r2SCAN run on CaHg2Cd2S5 (Imm2) finished: cell volume per atom = 26.7 Å³/atom
optPBE-vdW run on Cd5Ag (P4/mmm) finished: cell volume per atom = 22.2 Å³/atom